When Mg2ZnCdO4 in P1 (P1 order) is calculated with rev-vdW-DF2 (remark: doubtful), the hole effective mass (harmonic mean over directions) is 1.302 mₑ.
We ran PBEsol on ZnB2SiO6 in R-3 and found that its electron effective mass is 0.69 mₑ.
We ran PET-OMat-S (machine-learned potential) on InAsS3Se in P1 and found that its formation energy is -0.20 eV atom⁻¹.
When Pd10SeS7 in P1 (+2% uniaxial strain along [010]) is calculated with r²SCAN, the lattice parameter along the a axis is 4.402 Å, the unit cell dimension b is 6.623 Å, the c lattice constant is 10.84 Å, the density is 7.365 g/cc, the average nearest-neighbor distance is 2.351 Å and the shortest Pd–neighbor distance in the first coordination shell is 2.319 Å.
We ran r²SCAN on Ta3O8 in Pmma (-1.5% uniaxial strain along [010]) and found that its density of states N(E) averaged over approximately EF ± 0.4 eV is 0.402 states/eV per atom, its strain energy is 5.421 meV atom⁻¹ and its uniaxial stress σ (positive in tension) is -8.437 GPa.
We ran r²SCAN on NiCrSb2 in P6_3/mmc (remark: not the ground state) and found that its K0 is 70 GPa.
We ran HSE06 on Ga3Al3P4N2 in P3m1 and found that its K0 is 108 GPa.
When Hf5ZrAlAs2 in Amm2 is calculated with rev-vdW-DF2, the calculated bandgap is 0.00 eV.
When PbS3 in P2_1/m (at 3 GPa) is calculated with r2SCAN+rVV10, the volume per atom is 22.8 Å^3/atom.
We ran HSE06 on CuOF in C2/m (on the lattice of AgOF) and found that its maximum spin magnetic moment on a single atom is 0.467 μ_B.
When La3AlO6 in R-3 (at 9 GPa) is calculated with r²SCAN, the hole effective mass (harmonic mean over directions) is 1.319 mₑ.
When IrCo2GeSi2 in Amm2 is calculated with RPA@PBEsol (remark: doubtful: it includes the strain energy of another functional's geometry), the formation energy is -0.12 eV atom⁻¹.